DFT results

Formula, Symmetry, System, Theory, Volume [Å3/atom]
trigonal CsGeSbI₆, P312, at 4 GPa, HSE06, 39.8